Relaxed structures from a DFT study of an In vacancy near the interface of Al2O3 on In-terminated InP(001)

They can include metastable forms and reference structures, such as a clean host or a free molecule. Learned potentials proposed many of the starting structures, and made any amorphous part.

A periodic cell (Al116H4In111O196P96, net moment 1 μB), relaxed in HSE06:
523
Lattice="11.8136 11.8136 0 -11.8136 11.8136 0 0.3338 0.4991 31.6408" pbc="T T T"
In -5.409 5.683 0.021
In -5.398 17.515 0.029
O -3.978 10.801 0.106
O 7.806 10.775 0.126
In -11.319 11.943 0.078
In 0.493 11.943 0.074
In -2.856 3.053 0.177
In 2.729 3.314 0.249
In -0.338 6.304 0.186
In -2.857 14.861 0.156
In -0.356 18.102 0.182
In 2.716 15.113 0.25
In -5.773 11.825 0.433
In 6.025 11.824 0.451
In -2.926 9.205 0.893
In 8.877 9.19 0.915
In -8.919 9.073 0.978
In 2.905 9.095 0.994
P 4.5 4.738 1.596
P 4.482 16.537 1.583
P -1.541 4.644 1.721
P -4.428 13.57 1.707
P 7.371 13.571 1.723
P -1.565 16.448 1.718
P 1.529 1.702 1.839
P 7.287 7.448 1.826
P -4.516 7.451 1.772
P 1.502 13.51 1.842
P 1.332 7.431 1.878
P -1.208 10.753 1.859
P 10.596 10.751 1.857
P 1.326 19.215 1.854
P -7.301 10.612 2.039
P 4.491 10.64 2.09
In -0.004 3.191 3.206
In 3.041 6.081 3.24
In -2.879 12.096 3.197
In 8.934 12.104 3.212
In -0.035 14.996 3.201
In 5.83 15.045 3.186
In -5.928 15.064 3.172
In 3.011 17.855 3.235
In -2.994 6.075 3.278
In -5.887 8.941 3.339
In -2.997 17.862 3.313
In -0.001 20.907 3.319
In 5.939 8.987 3.39
In 0.005 9.126 3.353
In -8.853 12.125 3.4
In 2.894 12.134 3.451
P -4.359 10.525 4.645
P -4.466 4.606 4.742
P 1.532 4.622 4.712
P -1.485 7.583 4.749
P 7.454 10.581 4.705
P 1.486 16.414 4.716
P -1.49 19.385 4.742
P -1.469 1.762 4.75
P 4.385 7.59 4.818
P -10.301 10.547 4.787
P -7.279 13.567 4.774
P -1.494 13.564 4.759
P 4.426 13.603 4.827
P -4.453 16.389 4.818
P 4.379 19.368 4.781
P 1.438 10.591 4.903
In 0.007 0.245 6.198
In -2.955 3.184 6.234
In 3.002 3.185 6.234
In 0.054 6.127 6.189
In -2.989 9.056 6.198
In 8.893 9.101 6.21
In -5.845 11.951 6.16
In 5.942 12.048 6.193
In 0.019 17.911 6.199
In 5.877 17.877 6.216
In 5.922 6.125 6.251
In -8.872 9.061 6.255
In 2.96 9.113 6.303
In -0.081 12.125 6.33
In -2.926 14.948 6.314
In 2.841 14.977 6.341
P 1.51 1.702 7.679
P 4.498 4.617 7.732
P -1.436 4.657 7.671
P -4.434 7.555 7.656
P 1.452 7.637 7.728
P 7.386 7.658 7.683
P -7.364 10.554 7.662
P 4.445 10.622 7.717
P 10.369 10.571 7.687
P 7.407 13.507 7.708
P 4.411 16.444 7.727
P -1.461 16.472 7.726
P 1.473 19.397 7.706
P -1.704 10.646 7.792
P -4.296 13.242 7.798
P 1.293 13.594 7.911
In -2.915 6.126 9.139
In -5.874 9.077 9.092
In -8.823 12.044 9.149
P -2.937 11.989 9.129
In -2.941 17.991 9.137
In 0.035 3.179 9.155
In 2.996 6.141 9.168
In 5.92 9.126 9.177
In -0.033 9.15 9.209
In 8.9 12.039 9.172
In 2.919 12.078 9.188
In -5.784 14.954 9.202
In 5.924 14.985 9.178
In 2.977 17.955 9.183
In 0.015 20.902 9.169
In -0.284 15.031 9.542
P -4.269 10.654 10.376
P -4.388 4.668 10.622
P 1.503 4.676 10.624
P -7.307 7.619 10.627
P -1.441 7.587 10.633
P 4.49 7.592 10.64
P -7.334 13.52 10.615
P 10.391 13.512 10.642
P -4.281 16.429 10.634
P 1.503 22.393 10.623
P 1.433 10.625 10.669
P 7.428 10.568 10.651
P 4.44 13.535 10.653
P 1.503 16.526 10.681
P -1.427 19.417 10.653
In -2.404 14.944 11.754
In -2.863 9.144 12.045
In 2.938 9.072 12.044
In -5.692 12.152 12.009
In -2.89 3.208 12.086
In 3.001 3.209 12.071
In 0.051 6.135 12.143
In 6.03 6.109 12.094
In -5.819 6.163 12.128
In 8.911 9.079 12.109
In 11.863 12.045 12.146
In 5.963 12.08 12.097
In -0.086 12.201 12.107
In 2.986 15.05 12.117
In 3.011 20.922 12.052
In 0.094 18.013 12.192
P -7.235 10.602 13.383
P -4.117 13.65 13.358
P 4.518 4.64 13.543
P 4.45 10.537 13.46
P 1.523 1.776 13.57
P -1.418 4.644 13.613
P -4.301 7.646 13.573
P 1.524 7.623 13.613
P 7.498 7.574 13.617
P -1.446 10.558 13.593
P 10.354 10.559 13.604
P 1.514 13.608 13.6
P 7.45 13.578 13.558
P -1.366 16.469 13.6
P 4.504 16.492 13.582
P 1.572 19.519 13.636
In -5.8 9.201 14.937
In 5.983 9.156 14.935
In -8.699 12.081 14.86
In 3.03 12.057 14.902
In -5.733 14.978 14.933
In 3.031 6.097 15.017
In -2.884 12.127 15.003
In 8.905 12.101 15.046
In 3.026 17.955 15.044
In 0.04 3.195 15.148
In -2.852 6.111 15.128
In -0.041 9.029 15.097
In 5.948 14.999 15.066
In -2.826 17.887 15.127
In -0.017 20.888 15.115
In 0.061 15.046 15.161
P -10.346 10.783 16.342
P -7.178 7.618 16.418
P 4.611 7.576 16.421
P 1.406 10.74 16.366
P -4.515 10.801 16.438
P 7.267 10.759 16.443
P -7.085 13.324 16.383
P 4.652 13.282 16.442
P 1.582 4.689 16.568
P -1.398 13.478 16.61
P 10.404 13.466 16.62
P -4.351 16.39 16.593
P 7.442 16.415 16.607
P 1.595 16.532 16.596
P -1.317 7.453 16.721
P -1.296 19.279 16.704
In 2.957 9.1 17.427
In 2.977 20.94 17.434
In -2.998 9.13 17.513
In 8.809 9.106 17.505
In -8.731 14.74 17.615
In 3.051 14.742 17.648
In -5.485 18.23 17.936
In -5.486 6.443 17.952
In 0.333 0.459 18.142
In -2.971 14.785 18.133
In 8.83 14.791 18.135
In 0.305 12.269 18.153
In 0.479 6.151 18.44
O 1.486 7.938 18.356
In -5.758 12.165 18.439
O 1.499 19.777 18.351
In 6.042 12.155 18.45
In 0.494 17.985 18.454
O -4.515 8.119 18.577
O 7.294 8.095 18.573
O 1.522 2.042 18.749
O 1.499 13.847 18.768
O -4.043 13.213 19.135
O 7.763 13.213 19.132
O -7.39 15.119 19.144
O 4.42 15.118 19.156
H -2.227 4.032 19.274
O -9.116 10.133 19.299
O 2.697 10.111 19.294
O -3.184 10.224 19.34
O 8.629 10.209 19.33
H -2.23 15.847 19.276
O 3.345 5.969 19.669
Al 1.314 8.985 19.743
O -7.491 12.485 19.732
O 3.345 17.786 19.675
Al 1.324 20.815 19.744
O 5.641 10.245 19.798
O -6.17 10.253 19.803
O 4.315 12.477 19.754
O 0.669 4.587 19.893
Al -4.673 9.289 19.908
Al 7.138 9.276 19.896
O 0.671 16.401 19.9
O -5.773 17.626 19.939
O 6.038 17.635 19.947
Al 4.568 4.807 19.992
O -0.384 9.343 20.01
O 11.509 11.792 20.049
Al 4.568 16.622 19.999
O -0.376 21.16 20.011
O -0.304 11.79 20.069
Al 1.109 2.913 20.218
Al 1.101 14.725 20.232
Al -1.721 10.642 20.319
Al 10.091 10.639 20.307
Al -7.831 10.839 20.316
Al 3.975 10.826 20.314
O -0.115 6.932 20.617
O -0.112 18.745 20.613
Al -7.452 14.033 20.731
Al 4.359 14.031 20.741
Al -3.871 13.223 20.948
Al 7.942 13.223 20.946
O -0.412 2.455 21.001
O -0.422 14.27 21.007
Al 3.049 6.783 21.142
O 2.245 8.309 21.099
O -5.584 13.979 21.113
O 6.229 13.98 21.118
Al 3.05 18.599 21.148
O 2.249 20.127 21.097
O 2.574 2.917 21.217
O 2.571 14.731 21.226
O -2.309 12.248 21.328
O 9.507 12.246 21.318
Al 0.402 5.481 21.382
O -4.682 8.216 21.369
O 7.133 8.211 21.363
Al 0.403 17.295 21.386
Al -5.646 6.699 21.525
Al 6.168 6.695 21.516
Al -0.867 8.323 21.496
Al -0.864 20.139 21.494
O -2.273 9.523 21.593
O -7.088 15.811 21.577
O 4.726 15.813 21.584
O -2.271 21.336 21.585
O -3.304 14.859 21.69
O 8.513 14.857 21.686
Al -0.465 12.595 21.782
Al 11.354 12.59 21.768
O -8.654 10.637 21.977
O 3.156 10.635 21.977
Al -1.576 3.236 22.127
O 2.067 5.625 22.126
O 4.508 6.886 22.127
O -4.533 11.95 22.134
O 7.285 11.952 22.135
Al -1.581 15.053 22.132
Al -5.146 15.469 22.114
Al 6.668 15.47 22.118
O 2.067 17.443 22.131
O 4.508 18.701 22.134
O -7.561 12.963 22.325
O 4.253 12.968 22.34
O -0.928 4.872 22.393
O -0.928 16.688 22.396
O -10.602 12.701 22.539
O 1.21 12.703 22.544
O -4.926 17.236 22.534
O 6.889 17.237 22.538
Al 3.027 4.057 22.584
O -1.981 7.371 22.631
Al 2.133 9.241 22.621
Al 3.027 15.873 22.589
O -1.978 19.186 22.628
Al 2.136 21.057 22.621
Al -3.373 8.551 22.671
O 0.315 9.031 22.683
Al -3.372 20.364 22.664
O 0.318 20.843 22.682
Al -5.888 12.871 22.801
Al 5.928 12.87 22.805
Al -2.889 11.505 23.002
Al 8.929 11.504 22.997
Al -8.986 12.125 22.985
Al 2.827 12.124 22.987
O -0.993 11.443 23.191
O 10.824 11.441 23.179
O -0.877 2.292 23.453
O -0.879 14.104 23.453
Al -1.609 6.003 23.644
O -5.346 14.47 23.559
O 6.475 14.469 23.563
Al -1.61 17.821 23.645
O 1.572 3.703 23.762
O 2.858 8.085 23.779
O -3.307 9.965 23.847
O 8.51 9.964 23.84
O 1.572 15.519 23.766
O 2.857 19.9 23.78
Al 0.983 2.019 23.947
O 4.107 4.734 23.861
O 4.106 16.549 23.868
Al 3.781 6.544 23.96
O -4.249 7.693 24.017
O 7.565 7.693 24.012
Al -0.073 10.204 23.973
Al 0.987 13.834 23.952
Al 3.781 18.36 23.968
Al -0.073 22.018 23.97
Al -4.621 5.998 24.236
O 1.756 10.309 24.229
O -3.028 12.905 24.159
O 8.792 12.9 24.16
Al -4.622 17.812 24.231
O 1.756 22.126 24.227
O -2.928 5.182 24.447
O -2.929 16.996 24.444
O -9.063 13.027 24.534
O 2.748 13.025 24.539
O -0.143 6.339 24.6
O -5.708 12.235 24.58
O 6.111 12.233 24.583
O -0.143 18.154 24.601
Al -4.531 13.537 24.788
Al 7.289 13.533 24.791
Al 1.137 5.082 24.864
O 5.264 6.823 24.869
Al 1.138 16.898 24.867
O 5.265 18.639 24.874
Al -1.579 13.454 25.111
Al 10.236 13.455 25.113
Al 2.365 8.949 25.243
Al 2.365 20.767 25.242
Al -3.678 8.95 25.284
Al 8.137 8.951 25.279
O 0.206 1.415 25.414
O 2.572 5.93 25.381
O -0.852 9.559 25.412
O 0.205 13.234 25.417
Al -6.832 16.393 25.392
Al 4.984 16.386 25.394
O -5.085 16.571 25.409
O 6.73 16.569 25.413
O 2.572 17.748 25.386
O -0.852 21.374 25.411
O -5.491 9.566 25.595
O 6.323 9.564 25.591
O -2.409 7.584 25.757
O -2.409 19.398 25.752
Al -3.356 4.125 25.907
Al -0.49 7.755 25.873
Al -3.358 15.941 25.905
Al -0.49 19.57 25.871
O -1.656 3.32 25.989
O -1.659 15.134 25.989
Al -6.441 8.158 26.057
Al 5.373 8.156 26.052
Al -5.774 11.247 26.059
Al 6.042 11.245 26.062
Al -8.169 13.219 26.058
Al 3.646 13.214 26.061
O -7.262 14.795 26.132
O 4.554 14.789 26.133
O -4.04 14.304 26.234
O 7.777 14.301 26.237
O 1.209 8.304 26.376
O 3.694 8.738 26.36
O 1.208 20.119 26.374
O 3.693 20.56 26.36
O 0.993 4.279 26.454
O -2.124 12.282 26.506
O 9.69 12.281 26.513
O 0.994 16.094 26.456
O -7.281 11.833 26.743
O 4.533 11.827 26.744
O -3.255 9.72 26.89
O 8.557 9.72 26.886
Al -1.579 10.517 26.882
Al 10.234 10.516 26.884
Al 0.708 0.976 27.003
O 4.457 5.334 27.022
Al 0.711 12.79 27.002
O 4.459 17.141 27.023
Al 2.576 5.086 27.14
Al 2.577 16.9 27.144
O -0.755 6.539 27.209
Al -2.519 6.644 27.24
O 0.212 11.177 27.246
Al -0.443 15.407 27.248
O -0.756 18.356 27.208
Al -2.52 18.46 27.238
O 0.211 22.989 27.248
Al -0.442 3.593 27.252
O -5.288 7.456 27.26
O 6.519 7.46 27.261
O -9.465 13.255 27.306
O 2.351 13.254 27.308
O -3.207 5.051 27.445
O -4.919 12.087 27.416
O 6.894 12.085 27.422
O -3.21 16.868 27.442
Al -3.433 13.108 27.596
Al 8.382 13.103 27.602
Al 2.566 8.086 27.747
Al 2.564 19.901 27.744
Al -7.046 15.467 27.891
Al 4.769 15.461 27.892
O -0.311 1.998 28.056
O 1.896 6.426 28.109
O -0.31 13.812 28.054
O 1.894 18.241 28.111
Al 7.635 8.864 28.249
Al 5.513 6.333 28.279
Al -4.171 8.859 28.253
Al 5.517 18.139 28.274
O 3.029 3.797 28.367
O -1.023 9.425 28.421
O 3.031 15.609 28.372
O -1.028 21.243 28.428
Al -6.466 12.189 28.532
Al 5.348 12.181 28.538
O 4.124 19.367 28.538
Al 0.246 6.137 28.566
O 4.121 7.556 28.553
O -6.97 13.901 28.631
O 4.844 13.895 28.631
O -5.696 16.447 28.646
O 6.123 16.439 28.644
Al 0.242 17.953 28.566
O -2.995 7.473 28.665
O -5.726 9.676 28.659
O 6.078 9.684 28.656
O -3.001 19.29 28.659
O -0.164 4.434 28.829
Al 0.382 10.37 28.776
O -3.296 14.503 28.752
O 8.534 14.5 28.75
O -0.169 16.249 28.826
O 1.971 21.346 28.848
Al 0.378 22.188 28.78
O 1.974 9.53 28.851
Al -8.79 13.747 28.936
Al 3.026 13.743 28.939
Al -3.971 16.077 28.914
Al 7.848 16.07 28.915
O -2.643 12.143 29.057
O 9.165 12.142 29.074
O 3.654 11.95 29.334
O -8.158 11.953 29.332
Al -1.184 13.038 29.422
Al 10.623 13.046 29.428
Al -6.666 8.548 29.576
Al 5.147 8.556 29.583
Al -1.82 8.4 29.676
Al -1.831 20.215 29.678
O -0.348 7.113 29.825
O -3.342 9.549 29.754
O 8.461 9.549 29.752
O -0.356 18.928 29.824
O -0.052 11.712 29.907
O -0.053 23.533 29.908
O -5.751 7.071 29.956
O 6.069 7.082 29.961
Al -8.815 10.508 29.959
Al 2.999 10.506 29.965
Al -3.818 11.204 29.983
Al 7.988 11.202 29.999
O -5.408 12.043 30.024
O 6.399 12.044 30.037
O 1.701 13.963 30.148
O 1.706 2.156 30.152
Al 0.536 3.496 30.19
Al 0.532 15.304 30.181
O -3.738 4.813 30.638
O -3.739 16.637 30.635
O -0.945 2.498 30.737
O -7.677 9.372 30.71
O 4.143 9.379 30.724
O -0.947 14.305 30.728
H 4.23 14.824 30.88
H -7.566 14.866 30.868
O 1.25 4.731 31.225
O 1.24 16.535 31.223
O -1.474 8.426 31.434
O -9.728 10.836 31.419
O 2.089 10.84 31.424
O -1.502 20.222 31.44
